{"compound": "Ti3CuN", "space_group": "P63/mmc", "system": "on the lattice of Ti3AuN", "method": "MS2", "density of states N(E) averaged over approximately EF ± 0.2 eV [states/eV per atom]": 0.748}